Simulation summary

Q: What does PW91 give for ordered Al4Sb1.5As1.5Bi (space group Fmm2, No. 42) (remark: doubtful: it includes the strain energy of another functional's geometry)?
A: The formation energy per atom is -0.24 eV atom⁻¹.

Q: What does PBE give for VW2Ge2Si4 (space group Fmmm, No. 69)?
A: The formation energy per atom is -0.24 eV atom⁻¹.

Task: estimate the r²SCAN result for NbCoCu (space group Imma, No. 74) (remark: doubtful: it includes the strain energy of another functional's geometry).
Answer: formation energy per atom 0.05 eV atom⁻¹

Q: What does PBE give for Fe6As2P (space group P-6, No. 174)?
A: The formation energy per atom is -0.20 eV atom⁻¹.

Task: estimate the PBE+D3(BJ) result for BiSbSTe2 (space group R3m, No. 160).
Answer: formation energy per atom -0.23 eV atom⁻¹

Task: estimate the PET-OMat-S (machine-learned potential) result for CoBr2Cl (space group Cmcm, No. 63) (remark: doubtful: it includes the strain energy of another functional's geometry).
Answer: formation energy per atom -0.60 eV atom⁻¹

Task: estimate the PBE+D3(BJ) result for a 2D sheet of 2H-tantalum disulfide (space group P63/mmc, No. 194) (1L nanosheet).
Answer: formation energy per atom -1.06 eV atom⁻¹

Task: estimate the r2SCAN+SOC result for Ru5Rh2 (space group C2/m, No. 12) (remark: doubtful: it includes the strain energy of another functional's geometry).
Answer: formation energy per atom 0.07 eV atom⁻¹

Q: What does MACE-MPA-0 (machine-learned potential) give for ordered Cs2Na0.5Li0.5GaCl6 (space group R3m, No. 160)?
A: The formation energy per atom is -1.75 eV atom⁻¹.

Task: estimate the r²SCAN result for Al3InGa2N6 (space group P1, No. 1) (remark: doubtful: it includes the strain energy of another functional's geometry).
Answer: formation energy per atom -1.02 eV atom⁻¹

Q: What does PBEsol give for HfMoN2 (space group P-6m2)?
A: The formation energy per atom is -1.10 eV atom⁻¹.

Task: estimate the MACE-MPA-0 (machine-learned potential) result for ordered Zn0.25Cd0.75 (space group Immm, No. 71).
Answer: formation energy per atom 0.03 eV atom⁻¹

Q: What does r²SCAN give for CsNC (space group Amm2, No. 38)?
A: The formation energy per atom is -0.42 eV atom⁻¹.
Experimentally, CsNC (Pm-3m) has a formation enthalpy of -121 kJ/mol, or -0.418 eV/atom (298.15 K).

Q: What does PBEsol give for niobium pentoxide (space group Pmmn, No. 59)?
A: The formation energy per atom is -2.70 eV atom⁻¹.
In the lab, Nb2O5 (phase not stated) shows a formation enthalpy of -1901 kJ/mol (298 K).

Task: estimate the AM05 result for Pt2Si (space group P-62m).
Answer: formation energy per atom -0.70 eV atom⁻¹
Measurements on Pt2Si (I4/mmm) find a formation enthalpy of -213.4 kJ/mol.

Task: estimate the PBE result for Mo12CoPtAl2 (space group Fm-3, No. 202).
Answer: formation energy per atom -0.12 eV atom⁻¹

Task: estimate the PBE+D3(BJ) result for Cs2Au2I3Br3 (space group Fmm2) (remark: doubtful: it includes the strain energy of another functional's geometry).
Answer: formation energy per atom -1.02 eV atom⁻¹

Task: estimate the PBE+D3(BJ) result for MnBi2Te4 (space group R-3m, No. 166).
Answer: formation energy per atom -0.21 eV atom⁻¹

Q: What does PET-OMAD-S (machine-learned potential) give for Au2AgSn (space group P-6m2, No. 187)?
A: The formation energy per atom is 0.00 eV atom⁻¹.

Q: What does PBE give for RuNiGeSi (space group P21, No. 4)?
A: The formation energy per atom is -0.42 eV atom⁻¹.

Task: estimate the PBE result for TiTaAlC (space group P-3m1, No. 164).
Answer: formation energy per atom -0.67 eV atom⁻¹

Task: estimate the PBE+D3(BJ) result for NbW3Se2S2Te4 (space group Pm, No. 6).
Answer: formation energy per atom -0.45 eV atom⁻¹

Q: What does PET-OMat-S+D3(BJ) (machine-learned potential) give for a 2D sheet of ordered MoTe0.5S1.5 (space group Cm, No. 8) (1L nanosheet)?
A: The formation energy per atom is -0.72 eV atom⁻¹.

Task: estimate the PBEsol result for Ge3Sb2Se3Te3 (space group Cm, No. 8).
Answer: formation energy per atom -0.12 eV atom⁻¹

Q: What does PBE+D3(BJ) give for a 2D sheet of BiSbTe3 (space group P2/m, No. 10) (1L nanosheet)?
A: The formation energy per atom is -0.09 eV atom⁻¹.

Task: estimate the WC result for orthorhombic InS (space group Pnnm) (remark: doubtful: it includes the strain energy of another functional's geometry).
Answer: formation energy per atom -0.54 eV atom⁻¹
As measured, it has a formation enthalpy of -33 kcal/mol (298 K).

Q: What does revPBE give for scheelite-type barium tungstate (space group I41/a, No. 88) (remark: doubtful: it includes the strain energy of another functional's geometry)?
A: The formation energy per atom is -2.51 eV atom⁻¹.
Experiment gives it a formation enthalpy of -407.7 kcal/mol (298 K).

Q: What does optB88-vdW give for CdI2-type hafnium disulfide (remark: doubtful: it includes the strain energy of another functional's geometry)?
A: The formation energy per atom is -1.81 eV atom⁻¹.

Q: What does LDA give for pyrite iridium diselenide (remark: doubtful: it includes the strain energy of another functional's geometry)?
A: The formation energy per atom is -0.31 eV atom⁻¹.

Task: estimate the PBE+D3(BJ) result for MoSSe (space group P-3m1, No. 164).
Answer: formation energy per atom -0.83 eV atom⁻¹

Task: estimate the PET-OMAD-S (machine-learned potential) result for GaB3N2P2 (space group Cm).
Answer: formation energy per atom -0.24 eV atom⁻¹

Q: What does PBEsol give for SrCd2Sb2 (space group P-3m1, No. 164) (remark: doubtful: it includes the strain energy of another functional's geometry)?
A: The formation energy per atom is -0.50 eV atom⁻¹.